crystal, symmetry, system, method, remark, result
TiAl3, I4/mmm, "aluminum-site antimony, lowest-energy inequivalent site", RPBE on r2SCAN geometries, not checked against measurements, heat of solution of antimony (references: bulk Sb and bulk Al) 0.36 eV
amorphous phase of In-Ga-Zn-O with 1:3:6 cation stoichiometry, -, "O atom (bonded to 2 Ga and 1 Zn; 2.96 Å from the defect) at an O vacancy with one H 3.7 Å away (charge -1; as H on metal; the missing O was bonded to 1 Ga and 3 Zn; the metals nearest to the vacant site are Ga at 1.3 Å, Ga at 1.7 Å, Zn at 2.3 Å, Zn at 3.3 Å and Zn at 3.4 Å)", r²SCAN, "such values missed their lab check; a learned potential made the glass; metals trap two of the electrons, and in HSE06 such forms are almost never as stable as charge +1; the sign means little, as η is near 1", C_Q (e²qQ/h) of ¹⁷O 3.23 MHz; EFG asymmetry parameter η 0.93
Al/Ru-terminated RuAl(110) with adsorbed CH3C(C)CH3, -, -, rev-vdW-DF2, -, shortest C–Ru bond length between adsorbate and surface 1.90 Å; shortest C–Al bond length between adsorbate and surface 2.52 Å; maximum C–C bond distance in the adsorbate 1.52 Å
bare Cu(110) substrate, -, "ordered monolayer of the amine C8H19N (R-NH2 → RNH2*, R = octyl), coverage 3.72 molecules nm⁻², 1 per surface cell", optB88-vdW on rev-vdW-DF2 geometries, not checked against measurements; noisy by about 0.05 eV, bare-surface work function Φ0 4.75 eV
inward diffusion of Cl at the Mo/Si-terminated tetragonal MoSi2(110) surface, -, "1.9 Cl atoms/nm², from its most stable site on the surface to that 2.15 to 4.3 Å deep", rev-vdW-DF2, not checked against measurements; a lower route may have been missed; the saddle leads to a state with a displaced host atom, overall electronic energy barrier (w/o ZPVE) 9.46 eV; ZPE correction to Ea 0.02 eV; frequency factor at 300 °C 3.3e+11 s⁻¹
a-In-Zn-O (cation ratio In:Zn = 2:1), -, "In atom (with a share of the trapped electrons; neighbours O at 2.08, 2.22, 2.36 and 2.56 Å; nearest metal Zn at 3.11 Å; 2.16 Å from the defect) at interstitial H (charge -1; as a hydroxyl; nearest metals In at 2.2 Å, In at 2.5 Å, Zn at 2.5 Å, In at 2.9 Å and Zn at 3.2 Å)", r2SCAN ΔSCF, "not checked against measurements; a learned potential made the glass; it may ionize in a larger cell; metals trap two of the electrons, and in HSE06 such forms are almost never as stable as charge +1; without the cell's charged background, about 0.2 eV higher per unit of positive charge", In 3d binding energy relative to the average for indium in the defect-free film -0.68 eV
a single Bi adatom at a B step (with a triangular microfacet) of Au(111), -, -, transition-state theory on r2SCAN+rVV10, "this method missed its lab check on barriers; the prefactor is assumed, and may be tenfold off", "kex,down per path (T = 25 °C) 2.6e+09 s⁻¹; kex,down per path (T = 100 °C) 9.6e+09 s⁻¹; kex,down per path (T = 250 °C) 4.2e+10 s⁻¹"
a-In-Zn-O (cation ratio In:Zn = 1:5), -, "Zn atom (bonded to 4 O; 3.57 Å from the defect) at an O vacancy holding one H (charge -1; as H on metal; the missing O was bonded to 1 In and 3 Zn; nearest metals Zn at 1.8 Å, Zn at 2.0 Å, Zn at 2.2 Å, In at 2.7 Å and Zn at 3.0 Å)", r²SCAN, "such values missed their lab check; a learned potential made the glass; it may ionize in a larger cell; metals trap two of the electrons, and in HSE06 such forms are almost never as stable as charge +1; includes a lasting rearrangement of the glass", ⁶⁷Zn quadrupole coupling constant (C_Q) 14.9 MHz; EFG asymmetry parameter η 0.49
gas-phase dissociative electron attachment e⁻ + ScEt2(NH2) → ScEt(NH2)⁻ + C2H5, -, -, r2SCAN-D4//ωB97X-D3(BJ), not checked against measurements, thermochemical threshold at 0 K 2.17 eV
interstitial H in amorphous In-Ga-Sn-Zn oxide (In:Ga:Sn:Zn = 2:1:1:2), -, -, DD-PBE0, a learned potential made the glass; not checked against measurements; in r2SCAN it would probably ionise first at some sites, "standard deviation over sites of the lowest single-hop migration barrier for H moving between metal atoms, charge state -1 0.27 eV"
rutile (TiO2), -, "titanium-site iron, spin magnetic moments of 5 and 4 μB in charge states -1 and -2, respectively", HSE06, depends on the cell's size; such energies were too low in their lab check, vertical absorption energy for exciting an electron from the defect at charge -2 to the conduction band 1.70 eV
OH-terminated amorphous Al2O3 (7.2 OH nm⁻²), -, "Hf atom (bonded to 4 N, and to O of the surface) of intact adsorbed Hf(NEtMe)4, adsorbed at an areal density of 0.45/nm²", r2SCAN ΔSCF on r2SCAN+rVV10 geometries, "its lab check passed, but had no case like this; one small patch, and a learned potential made the glass; the surface is metastable, as it has a lower form; its calibration, in a metal, may not carry over; at best metastable, as a reacted form is lower; less sure for a transition metal in a compound", "Hf 4f7/2 core ionization energy (relative to the vacuum level of the surface with no adsorbate, calibrated using one experimental peak) 20.88 eV"
H transfer from adsorbed cyclo[CH2CH2CHCHCH] to the Ir(100) surface to form adsorbed cyclopentadiene, -, -, r2SCAN+rVV10//rev-vdW-DF2, not checked against measurements, reaction energy for separately adsorbed reactants and products -0.92 eV
"Te-doped BAs (F-43m, 3.12% of As sites substituted, 1.1×10²¹ cm⁻³)", -, "periodically doped with neutral impurities, r2SCAN cell parameters from before doping, excluding SOC", LAK on r2SCAN geometries, not checked against measurements, "change in VBM energy due to doping, with the host atom cores as reference -0.054 eV; Bloch character retained by the valence band edge 100 %; tellurium character of the valence band edge 2.0 %; ΔEC on doping (host-core aligned) -0.102 eV; conduction-band-edge spectral weight after doping 99 %; Te-projected weight of the conduction-band edge 7.3 %"
pristine TiN(100), -, "ordered monolayer of the alcohol C8H18O (R-OH → RO* + ½ H2, R = octyl), coverage 3.74 molecules nm⁻², 1 per surface cell", BEEF-vdW on rev-vdW-DF2 geometries, not checked against measurements, energy change per molecule on reaction of the gas with the uncoated surface (negative if energy is released) -1.63 eV; bare-surface work function Φ0 3.15 eV
adsorbate-free Mo(110), -, "band of the symmetric C-H stretch of CH3 bonded to In (one mode per cell) at the reacting site after the step InMe3 → InMe2* + Me*, simulation cell of 1.1 nm²", r2SCAN+rVV10, not checked against measurements; the product may have lower forms, IR intensity per cell with the field normal to the surface 8.8 km/mol